crystal & space group & theory & result \\
\hline
K2TlCdBr6 & P21/c & r2SCAN+rVV10 & states at the Fermi level per eV per atom of its element (Tl 6s) 1.33; states at the Fermi level per eV per atom of its element (Tl 6p) 0.014; states at the Fermi level per eV per atom of its element (Cd 4d) 0.024; states at the Fermi level per eV per atom of its element (Br 4p) 0.37 \\
SrAg2Ta2O7 & Immm & r²SCAN & mean Bader charge (Ag) 0.63 e; mean Bader charge (Sr) 1.64 e; mean Bader charge (Ta) 3.04 e; mean Bader charge (O) -1.28 e \\
Rb$_{2}$MnVS$_{4}$ & Fddd & r2SCAN+rVV10 & electron density of states mass 5.2 m_e; effective density of conduction states at 300 K 2.9e+20 per cm³; distance to the next conduction band of its spin 0.00 eV; hole mass 3.1 m_e; hole density of states mass 4.3 m_e; effective density of valence states at 300 K 2.2e+20 per cm³ \\
KLiRuCl$_{6}$ & P$\bar{3}$1c & r2SCAN+rVV10 shifted to the HSE06 gap & refractive index at 589 nm (across c) 1.34; refractive index at 589 nm (along c) 1.64 \\
NbRhIrCu & F-43m & r²SCAN & nearest neighbours (Nb–Ir) 2.65 Å; nearest neighbours (Rh–Cu) 2.65 Å \\
Y$_{2}$SbTe & R$\bar{3}$m & r2SCAN+rVV10 & bulk modulus 66 GPa \\
MnPd$_{2}$Cu & Fm$\bar{3}$m & r²SCAN & bulk modulus 155 GPa \\
Tl$_{3}$InBr$_{6}$ & P4$_{2}$/m & r2SCAN+rVV10 & electrons per atom (filled shells, Br 4p) 5.3; band centre from the valence band top (filled shells, Br 4p) -1.44 eV \\
Pd$_{2}$ZrSi & Cmcm & r²SCAN & nearest neighbours (Pd–Si) 2.46 Å; nearest neighbours (Zr–Si) 2.75 Å \\
SrCu$_{2}$Se$_{2}$ & Pnma & r²SCAN & energy above hull 35 meV/atom; cohesive energy 3.94 eV/atom; density 6.06 g/cm³ \\
MgAuZn$_{3}$ & P2$_{1}$/m & r²SCAN & interband ε2 (3 eV) 9.4; interband ε2 (5 eV) 3.0 \\
ThTa$_{2}$O$_{7}$ & C2/m & r²SCAN & electron density of states mass 2.0 m_e; effective density of conduction states at 300 K 7e+19 per cm³; distance to the next conduction band 0.29 eV; hole mass 1.6 m_e; hole density of states mass 2.4 m_e; effective density of valence states at 300 K 9.6e+19 per cm³ \\